{"compound": "aqueous cleavage of the Sn-O bond of Sn(CH3)(OH)2-OSn(OH)2CH3 (a cluster model of a tin-oxo resist) by HF2⁻", "system": "1 M etchant, 3 more waters treated explicitly, bond from the metal to the incoming group forms first", "method": "PBE0-D3(BJ)/SMD//B3LYP-D4", "remark": "this method missed its lab check; the metal has fewer neighbors than in many solids, so may react far more easily than its film; the metal may hold too few waters; ωB97M-V's barriers on metals are below measured ones; forms with a further bridge, which can be much lower, were left out", "Gibbs energy barrier at 25 °C (largest rise from the reactants or any minimum reached first) [kJ/mol]": 28.0, "log10 of the Eyring rate per bond in s⁻¹ (25 °C, 1 mol/L of etchant)": 7.9}
{"compound": "amorphous In-Ga-Zn oxide (In:Ga:Zn = 1:2:1)", "system": "O atom (bonded to 3 In and 1 Ga at 1.95 to 2.22 Å), defect-free, quenched sample 3", "method": "LAK on r2SCAN geometries", "remark": "such values missed their lab check; a learned potential made the glass", "quadrupole coupling C_Q of ¹⁷O [MHz]": 1.62}
{"compound": "isolated neutral Y–Ir diatomic system", "system": "lowest-lying state found, unrestricted orbitals", "method": "scalar-relativistic r2SCAN", "net number of unpaired spins (0.4 Å apart)": 2, "net number of unpaired spins (0.45 Å apart)": 2, "net number of unpaired spins (0.5 Å apart)": 2, "net number of unpaired spins (0.6 Å apart)": 2, "net number of unpaired spins (0.7 Å apart)": 2, "net number of unpaired spins (0.9 Å apart)": 0.00}
{"compound": "amorphous indium gallium zinc oxide with an atomic ratio of In:Ga:Zn = 10:1:1", "system": "O atom (bonded to 3 In; 3.26 Å from the defect) at interstitial H (charge +1; as a hydroxyl; nearest metals Ga at 2.4 Å, In at 2.6 Å, In at 2.9 Å, In at 3.1 Å and In at 3.3 Å)", "method": "LAK on r2SCAN geometries", "remark": "such values missed their lab check; a learned potential made the glass; includes a lasting rearrangement of the glass", "quadrupole coupling C_Q of ¹⁷O [MHz]": 3.97}
{"compound": "gaseous RuCl(CO)", "system": "name: carbonylchlororuthenium", "method": "ωB97X-D3(BJ)", "remark": "a ground state's spin is unsure", "Hirshfeld charge on the Ru atom [e]": 0.48, "Hirshfeld charge on the Cl atom [e]": -0.40, "Hirshfeld charge on the carbonyl ligand [e]": -0.09, "Hirshfeld spin population on the Ru atom": 2.96, "Hirshfeld spin population on the Cl atom": 0.04, "Hirshfeld spin population on the carbonyl ligand": 0.01}
{"compound": "free-standing HfO2 slab (parent phase: tetragonal P42/nmc, orientation: (101), cation layers: 10)", "system": "indexing cell: 3.6 × 3.6 × 5.2 Å, adsorbates: none", "method": "r2SCAN+rVV10", "remark": "not checked against measurements; the k-mesh can miss a band edge", "ionisation energy (mean of both faces) [eV]": 7.15, "electron affinity (mean of both faces) [eV]": 2.42, "calculated band gap (counting any surface states) [eV]": 4.7}
{"compound": "fluorinated α-Al2O3(0001), with 15.3 bridging F per nm²", "system": "recoil ejection of F from the surface, kick along the outward normal to the F atom, which has 2 F-Al bonds to the surface and is outermost, 1.37 nm² cell at 0 K, one trajectory after a recoil of 9.357 eV", "method": "r2SCAN molecular dynamics", "magnetic moment within the F's atomic spheres (at 63.84 fs) [μB]": 0.49}
{"compound": "gas-phase reaction Al(CH3CH(CH2)CH3)2(EtCp) → Al(CH3CH(CH2)CH3)(EtCp)(CH3) + CH3CHCH2", "method": "RPBE//PBE0-D3(BJ)", "remark": "not checked against measurements", "reaction enthalpy at 298 K [kJ/mol]": 35.1}
{"compound": "InGaZnO4 quenched into the amorphous state at 270 K ps⁻¹", "system": "O atom (bonded to 3 In and 1 Ga; 2.91 Å from the defect) at an O vacancy holding one H (charge -1; as H on metal; the missing O was bonded to 2 In and 1 Ga; nearest metals Zn at 1.7 Å, In at 2.0 Å, In at 2.5 Å, Zn at 3.0 Å and Ga at 3.5 Å)", "method": "HSE06 on r2SCAN geometries", "remark": "such values missed their lab check; a learned potential made the glass; it may ionize in a larger cell; metals trap two of the electrons, and in HSE06 such forms are almost never as stable as charge +1", "quadrupole coupling C_Q of ¹⁷O [MHz]": 2.22}
{"compound": "amorphous In-Zn mixed oxide with a molar In-to-Zn ratio of 1:1", "system": "O atom (bonded to 1 In and 3 Zn at 1.91 to 2.25 Å), quenched structure 2, no defects", "method": "HSE06 on r2SCAN geometries", "remark": "such values missed their lab check; a learned potential made the glass; the sign means little, as η is near 1", "quadrupole coupling C_Q of ¹⁷O [MHz]": -1.23}
{"compound": "amorphous indium gallium zinc oxide with an atomic ratio of In:Ga:Zn = 2:1:3", "system": "O atom (bonded to 1 In and 3 Zn; 2.72 Å from the defect) at interstitial H (charge -1; as H on metal; nearest metals Zn at 1.6 Å, Zn at 1.9 Å, Zn at 2.1 Å, Zn at 2.3 Å and Zn at 3.0 Å)", "method": "r2SCAN meta-GGA", "remark": "not checked against measurements; a learned potential made the glass; usually not the lowest form at this charge; without the cell's charged background, about 0.2 eV higher per unit of positive charge; with the core hole its sign may differ", "initial-state O 1s binding-energy shift (relative to its element's mean in the defect-free film) [eV]": -0.67, "initial-state O 1s binding-energy shift (relative to the same atom without the defect) [eV]": 0.05}
{"compound": "beta-Si3N4", "space_group": "P63/m", "system": "C(Si), lowest-energy configuration for each charge state", "method": "HSE06 hybrid DFT", "remark": "not checked against measurements", "change in formation energy at a hydrostatic volume change of -1.5% (charge -2, Fermi level at the valence band top) [meV]": -52, "change in formation energy at a hydrostatic volume change of +1.5% (charge -2, Fermi level at the valence band top) [meV]": 39, "change in formation energy at -2% biaxial strain in the (001) plane (charge -2, Fermi level at the valence band top) [meV]": -289, "change in formation energy at +2% biaxial strain in the (001) plane (charge -2, Fermi level at the valence band top) [meV]": 167, "change in formation energy at -1% strain under uniaxial stress along [100] in the most favourable orientation (charge -2, Fermi level at the valence band top) [meV]": -80, "change in formation energy at +1% strain under uniaxial stress along [100] in the most favourable orientation (charge -2, Fermi level at the valence band top) [meV]": -2}
{"compound": "Cu", "space_group": "Fm-3m", "system": "Si-F pair (Si on Cu's site and F on Cu's site), 108-site supercell, 3.08 Å apart, on lattice sites 2.53 Å apart, sharing no host neighbours", "method": "r2SCAN meta-GGA", "remark": "this method missed its lab check on indium's pairs in Cu and Ag", "binding energy (positive if they attract) [eV]": 0.118}
{"compound": "MoO2Cl2 on hydroxylated bixbyite Y2O3(111) with 3.1 bridging OH per nm²", "system": "coverage 0.52 per nm², reacted: split into MoO2Cl (on O and Y) and Cl (on Y), 1 Mo-Cl bond opened", "method": "HSE06-D3//r2SCAN+rVV10", "remark": "not checked against measurements; other products may be lower", "reactive adsorption energy from the gas (negative if exothermic) [eV]": -3.51}
{"compound": "Rh", "space_group": "Fm-3m", "system": "vacancy-mediated Ir diffusion, on the Rh sublattice, in a pair with one Rh vacancy", "method": "r2SCAN meta-GGA", "remark": "this method missed its lab check on differences between solutes", "activation energy of diffusion with equilibrium vacancies [eV]": 4.10, "activation energy of diffusion at a fixed vacancy concentration [eV]": 2.25}
{"compound": "diamond cubic Si", "system": "nearest-neighbor Fe(i)–Ge(Si) pair, charge +1, spin 3/2, about Cs symmetry, nucleus: Si with 4 Si at 2.36 to 2.43 Å and 1 Fe at 2.68 Å, 2.68 Å from the atom with the most spin", "method": "r2SCAN on HSE06 geometries", "remark": "the isotropic part lacks core polarization", "isotropic ²⁹Si hyperfine coupling a [MHz]": -6.31, "axial ²⁹Si hyperfine coupling b (A∥ = a + 2b) [MHz]": -1.57}
{"compound": "4H-SiC(000-1), with one H on each top C atom", "system": "band of the C-H stretch of CH bonded to three Si (12 modes per cell), 1.0 nm² cell", "method": "rev-vdW-DF2", "harmonic wavenumber (intensity-weighted mean) [cm-1]": 2903}
{"compound": "Si-H cleavage reaction between the HF2⁻ anion and SiGe in aqueous media (cluster model: Si(GeH3)2(SiH3)-H)", "system": "with 3 extra explicit water molecules and 1 M etchant, via an associative route", "method": "r2SCAN-D4/SMD//B3LYP-D4", "remark": "this method missed its lab check; the change with temperature is unreliable", "log10 of the Eyring rate per bond in s⁻¹ (80 °C, 1 mol/L of etchant)": -0.1}
{"compound": "process e⁻ + PH2(SH) → PH2 + SH⁻ (dissociative attachment, gas phase)", "method": "r2SCAN-D4//ωB97X-D3(BJ)", "remark": "not checked against measurements", "thermochemical threshold energy at 0 K [eV]": 0.49}
{"compound": "α-cristobalite SiO2(101) with 4.9 single silanols per nm²", "system": "band of the rock of CH3 bonded to C (mixed with the rock of CH3 bonded to N; the highest in wavenumber of 3 such; 5 modes per cell) at the reacting site after the step O-H* + Hf(NEtMe)4 → O-Hf(NEtMe)3* + HNEtMe, 1.6 nm² cell", "method": "r2SCAN+rVV10", "remark": "such values missed their lab check in r2SCAN+rVV10; the product may have lower forms", "harmonic wavenumber of the band's lowest mode [cm-1]": 1072, "harmonic wavenumber of the band's highest mode [cm-1]": 1096}
{"compound": "gas-phase dissociation SeH(NMe2) → Se(NMe2) + H", "method": "ωB97M-V//ωB97X-D3(BJ)", "remark": "not checked against measurements", "bond dissociation energy at 0 K [eV]": 2.72}
{"compound": "ZB GaAs", "system": "B(Ga), net charge 0 e", "method": "r2SCAN meta-GGA", "remark": "such values missed their lab check, which had only other elements; one k-point can split like atoms by about 0.3 eV", "initial-state Ga 2p binding-energy shift from the perfect crystal (mean over 11 atoms 3.9 Å from the defect's centre) [eV]": 0.06}
{"compound": "one He atom on free-standing graphene with a six-atom hole (one ring) whose 6 rim atoms each carry one H", "system": "at the transition state for permeation", "method": "r2SCAN+rVV10", "harmonic wavenumber of the guest with the sheet held still (highest mode) [cm-1]": 454, "harmonic wavenumber of the guest with the sheet held still (2nd highest mode) [cm-1]": 433, "imaginary wavenumber along the path with the sheet held still [cm-1]": 250}
{"compound": "process e⁻ + ZrCl3(NH2) → ZrCl3 + NH2⁻ (dissociative attachment, gas phase)", "method": "CCSD(T)//ωB97X-D3(BJ)", "remark": "not checked against measurements", "thermochemical threshold energy at 0 K [eV]": 3.55}